First-principles data

crystal & case & method & remark & result \\
\hline
the aqueous cleavage of the Ga-As bond of Ga(OH)2(H2O)-AsH2 (a cluster model of GaAs) by water & 4 further explicit waters, in pure water, hydrolysis & PBE0-D3(BJ)/SMD//B3LYP-D4 & this method missed its lab check; includes the metal's uptake of water; the metal may hold too few waters & G_rel of the intermediate (bond retained, no new ligand but H₂O on the metal, T = 25 °C, isolated reactants as zero) 20.6 kJ/mol \\
unmodified iridium (111) & ordered monolayer of the amine C8H19N (R-NH2 → RNH2*, R = octyl) & BEEF-vdW on rev-vdW-DF2 geometries & not checked against measurements; a thicker slab probably binds a little more strongly; a small difference, which magnifies errors & reaction energy per additional molecule as coverage goes from 3.93 to 4.49 nm⁻² (negative if favourable) -0.6 eV; reaction energy per additional molecule as coverage goes from 4.49 to 5.24 nm⁻² (negative if favourable) -0.8 eV \\
Zr–O bond cleavage in Zr(OH)3-OZr(OH)3 (a cluster model of ZrO2) by H3PO4 in aqueous solution & no extra explicit waters, [etchant] = 1 mol/L, route where the incoming group first coordinates the metal & PBE0-D3(BJ)/SMD//B3LYP-D4 & this method missed its lab check; includes the metal's uptake of water; the metal may hold too few waters; forms with a further bridge, which can be much lower, were left out & Gibbs free energy of the reactant complex relative to the separated reactants at 25 °C -30.9 kJ/mol; free-energy difference at 25 °C (first intermediate, with the bond intact and a non-water entering group attached to the metal, minus separated reactants) -31.5 kJ/mol; ΔG(separated reactants → Int2) at 25 °C, with the bond still intact and a new ligand other than water on the metal -73.2 kJ/mol; G_rel of the 3rd TS (H transfer, T = 25 °C, zero at separated reactants) -49.9 kJ/mol; Gibbs free energy of the third intermediate (bond intact, new non-water ligand on the metal) relative to the separated reactants at 25 °C -46.0 kJ/mol; G(TS4) − G(separated reactants) for Zr–O bond formation at 25 °C -41.5 kJ/mol \\
interstitial O near the a-HfO2/a-In3GaZn2O8 interface & 5.1 Å into amorphous HfO2 from interface 1, bonded to 3 Hf + 1 O at charge +2 and to 3 Hf at charge -2, E_F at the VBM of amorphous In3GaZn2O8, relative to O2 molecules & r²SCAN & one site in one model; the defect moves or rebonds away from this site; not checked against measurements & defect formation energy E_f for q = 0 0.61 eV; defect formation energy E_f for q = -1 0.92 eV \\